DFT results

* wurtzite GaN alloyed with Zn and W at 12.5% and 4.17% of the cation sites, respectively, unstressed, disorder represented by a single Ga40Zn6W2N48 quasirandom cell: r2SCAN+rVV10 (remark: not checked against measurements) electromechanical coupling kt² 1.6 %
* Al2O3 on the cation-terminated (001) face of In0.5Ga0.5As, Ga atom (bonded to 1 O at 1.80 Å and 2 As at 2.42 to 2.50 Å; 0.0 Å from the defect's centre; 0.9 Å into the In0.5Ga0.5As from the interface) at a Ga dangling bond (backed by two As and one O) (charge +1; 0.9 Å into the In0.5Ga0.5As from the interface) in a stack: PBEsol ΔSCF on HSE06 geometries (remark: atoms' shifts narrowly missed their lab check; one small model of the interface; the alloy is an ordered stand-in) core-level Ga 2p binding-energy shift (relative to the same atom without the defect) 1.02 eV, initial-state part of the Ga 2p shift (relative to the same atom without the defect) 1.12 eV, final-state (screening) part of the Ga 2p shift (relative to the same atom without the defect) -0.10 eV
* Ti(HN(CH3)2)Cp(NH) adsorbed on N/Ti-terminated TiN(100): rev-vdW-DF2 net Bader charge on the adsorbate 0.09 e, work function change on adsorption (one adsorbate per 1.34 nm²) -0.53 eV, highest harmonic wavenumber of the adsorbate 3396 cm-1
* gas-phase CH3CHNCH(CH3)2⁺ production via e⁻ + NiPr2 → CH3CHNCH(CH3)2⁺ + CH3 + 2e⁻, parent molecule: diisopropylaminyl radical: ωB97M-V//ωB97X-D3(BJ) (remark: not checked against measurements) thermochemical threshold energy at 0 K 9.25 eV
* gas-phase dissociation InMe(PH3)⁺ → In(PH3)⁺ + CH3: ωB97M-V//ωB97X-D3(BJ) (remark: not checked against measurements) dissociation energy at 0 K 0.64 eV
* amorphous mixed oxide of indium, gallium and zinc in the atomic proportions 2:1:1, H atom (neighbours In at 1.95 Å (which has 4 O), In at 2.03 Å (6 O); nearest O at 2.60 and 2.66 Å) at an O vacancy holding one H (charge 0; as H on metal; the missing O was bonded to 3 In and 1 Zn; nearest metals In at 1.8 Å, Zn at 2.1 Å, In at 2.2 Å, In at 2.4 Å and Ga at 3.3 Å): LAK on r2SCAN geometries (remark: not checked against measurements; a learned potential made the glass; it may ionize in a larger cell; this form is never the stable one in HSE06) isotropic ¹H hyperfine coupling 215 MHz, principal ¹H hyperfine value (smallest in size) 213 MHz, principal ¹H hyperfine value (middle in size) 214 MHz, principal ¹H hyperfine value (largest in size) 217 MHz
* bare a-InGaZnO4 surface, surface Zn atom (bonded to 4 O; 1.6 Å below the adsorbate-free surface's top heavy atom) beside reacted Ta(NMe2)5 (split into C8H24N4Ta (on Ga and O) and C2H6N (on Ga)), adsorption density 0.86 nm⁻²: HSE06 ΔSCF on r2SCAN+rVV10 geometries (remark: its lab check passed, but had no case like this; one small patch, and a learned potential made the glass; other products may be lower) core-level Zn 2p3/2 binding-energy shift (relative to the substrate's own line) -0.12 eV
* m-HfO2, (N_O–N_O) defect complex, charge +4, at a 3-fold site of O, C1 symmetry, atom: the other of the defect's two N, with 1 N and 2 Hf as neighbours: DFT (r2SCAN) single-atom (Einstein) wavenumber (stiffest axis, with all other atoms held) 1581 cm-1, single-atom (Einstein) wavenumber (middle axis, with all other atoms held) 383 cm-1, single-atom (Einstein) wavenumber (softest axis, with all other atoms held) 316 cm-1
* amorphous ternary oxide containing gallium and zinc in a mole ratio of 1 to 5, Zn atom (with a share of the trapped electrons; neighbours O at 1.92, 1.96 and 2.31 Å; nearest metal Ga at 2.60 Å; 1.61 Å from the defect) at an O vacancy (charge 0; the missing O was bonded to 1 Ga and 2 Zn; nearest metals Ga at 1.6 Å, Zn at 1.6 Å, Zn at 1.7 Å, Zn at 3.2 Å and Ga at 3.3 Å): HSE06 ΔSCF on r2SCAN geometries (remark: not checked against measurements; a learned potential made the glass) core-level Zn 2p binding-energy shift (relative to its element's mean in the defect-free film) 0.35 eV
* gaseous ReO3(OH), name: hydroxotrioxorhenium: B2GP-PLYP-D3(BJ)//ωB97X-D3(BJ) (remark: not checked against measurements; spin-contaminated) vertical ionization energy 12.44 eV
* COOH* → CO2* + H* on the Mo/Si-terminated (110) surface of tetragonal MoSi2: harmonic transition-state theory on RPBE//rev-vdW-DF2 log10 of the forward rate constant in s⁻¹ (200 °C) 5.9, log10 of the forward rate constant in s⁻¹ (300 °C) 7.2, log10 of the forward rate constant in s⁻¹ (400 °C) 8.2, log10 of the backward rate constant in s⁻¹ (300 °C, per site at unit coverages) 5.6
* gas-phase dissociation AuMe(PH3) → Au(PH3) + CH3: r2SCAN-D4//ωB97X-D3(BJ) (remark: not checked against measurements) bond dissociation energy at 0 K 3.04 eV